First-principles data

AlSrNaF6 [Pna2_1, orthorhombic]
functional: r²SCAN
electrons per atom (filled shells, Al 3p): 0.5
band centre from the valence band top (filled shells, Al 3p): -2.72 eV
electrons per atom (filled shells, F 2p): 5.7
band centre from the valence band top (filled shells, F 2p): -1.40 eV

Nb6AuAl [Pm-3]
functional: r²SCAN
unscreened plasma energy of free electrons: 3.32 eV
lowest plasmon: 18.89 eV
plasmonic quality −ε1/ε2 at 633 nm: 0.32
sunlight absorbed by an opaque piece: 34 %
daylight through a 10 nm film: 17 %
mean interband ε2 from 800 to 2500 nm: 60

VSnMnF6 [P-31c, trigonal], recoil-free γ-ray resonance absorption by tin-119
functional: r²SCAN
isomer shift against CaSnO3 or SnO2 (Sn): 4.59 mm/s
quadrupole splitting (Sn): 0.09 mm/s
field gradient Vzz (Sn): -1.06 ×10²¹ V/m²
field gradient's asymmetry (Sn): 0.00

O3-type sodium chromium disulfide
functional: r²SCAN
effective density of valence states at 300 K: 7.5e+20 per cm³
distance to the next valence band of its spin: 0.00 eV
distance to the valence top of the other spin: 0.11 eV

Cd2Ba [Imma, orthorhombic]
functional: r²SCAN
formation energy: -0.4 eV per atom

AlMo4V5 [P4/mmm, tetragonal]
functional: r²SCAN
permittivity at 633 nm (ε1): -1.7
permittivity at 633 nm (ε2): 27

CuPt6Mg [Fm-3m, cubic]
functional: r²SCAN
absorption of a small sphere in water (400 to 700 nm): 15 μm²/μm³
absorption of a small sphere in water (700 to 1350 nm): 2.6 μm²/μm³

beta-potassium hexafluoroaluminate
functional: r²SCAN
volume: 15 Å³ per atom

Al2Mg2SrN4 [Cm, monoclinic]
functional: r²SCAN
shear modulus: 90.1 GPa
Young's modulus: 222 GPa
Poisson ratio: 0.23
density: 3.69 g/cm³
hydrostatic bulk modulus: 138 GPa
universal anisotropy index: 0.14

Cs2Ac2NpSe6 [C2/m]
functional: r2SCAN+rVV10
magnetic moment: 0.0 μB per atom

ZrRb4S4 [P4_2/nmc, tetragonal]
functional: r²SCAN
r2SCAN gap without the coupling: 3.68 eV

Sn6MgBa [P4/mmm, tetragonal]
functional: r²SCAN
electrons per atom (filled shells, Ba 5p): 6.0
band centre from the Fermi level (filled shells, Ba 5p): -14.34 eV
electrons per atom (filled shells, Sn 5s): 1.6
band centre from the Fermi level (filled shells, Sn 5s): -7.28 eV
electrons per atom (filled shells, Sn 5p): 2.8
band centre from the Fermi level (filled shells, Sn 5p): -2.82 eV

AlMgAc3S7 [P6_3, hexagonal]
functional: r²SCAN
formation energy: -2.2 eV per atom

Rb2(OH)I [P21/m]
functional: r2SCAN+rVV10
volume: 29 Å³ per atom

CrSc3C3 [Cmcm, orthorhombic]
functional: r²SCAN
nearest neighbours (Cr–C): 1.80 Å
nearest neighbours (Sc–C): 2.26 Å

CaCsAs [P4/nmm, tetragonal]
functional: r2SCAN+rVV10
energy above hull: 0.0 meV/atom
cohesive energy: 3.10 eV/atom
density: 3.78 g/cm³